r2SCAN gives Fe2Ni7Tb3 in R-3m a density ρ of 9.54 g/cc, an E_hull (compound itself excluded from the hull) of 10 meV per atom and a N(EF) of 0.60 per eV per atom.